Simulation summary

## c-BN, Be_{B}–C_{B} complex, charge 0, atom: Be with 4 N at 1.64 to 1.68 Å, part of the defect
r2SCAN results
ground-state partial charge on beryllium from Bader analysis: 1.66 e

## Ni1 Si2 (Fm-3m), Be_{i} diffusion
r2SCAN results
QTAIM charge of Be in the ground-state configuration: 1.59 e
m_Be, lowest-energy state: 0 μ_B
ground-state relaxation volume: 10.1 Å^3
shortest Be–Si interatomic distance in the most stable configuration: 2.11 angstrom
shortest Be–Ni interatomic distance in the most stable configuration: 2.35 angstrom

## Mo2 N1 (I41/amd), Be_{i} diffusion
r2SCAN results
net Bader charge of the Be atom in the transition state: 1.38 e
μ(Be) at the transition state: 0 μ_B
transition-state relaxation volume: 10.3 Å^3
shortest Be-N interatomic distance at the saddle point: 1.67 angstrom
shortest Be-Mo interatomic distance at the saddle point: 2.15 angstrom

## β-Ga2O3, Be_{Ga}–In_{Ga} complex, charge -1, on the Ga site with 4 O at 1.84 to 1.87 Å and the Ga site with 6 O at 1.94 to 2.07 Å, atom: Be with 4 O at 1.65 to 1.80 Å, part of the defect
r2SCAN results
ground-state partial charge on beryllium from Bader analysis: 1.74 e

## Al1 Ru1 (Pm-3m), point defect Be_{Al}
r2SCAN results
QTAIM atomic charge q(Be): 1.48 e
Be magnetic moment: 0 μ_B
nearest Be–Ru separation: 2.52 angstrom
nearest Be–Al separation: 3.00 angstrom

## Pt (Fm-3m), Be replacing Pt at the coherent twin interface with (111) twin plane
r2SCAN results
Q_Bader(Be), site nearest the fault plane: 1.62 e
nearest-neighbor distance of Be on the site nearest the fault plane: 2.708 angstrom
net atomic charge of Be from Bader analysis, far from the fault: 1.63 e
nearest-neighbor distance of Be far from the fault: 2.70 angstrom
relaxation volume Ω_rel in the bulk-like region distant from the fault: -5.1 Å^3